Within GGA-PBEsol, the (100) face of LaPdGeN (P4/nmm) (3.9 Å thick film) is found to have a surface energy σ of 1.02 J/m^2.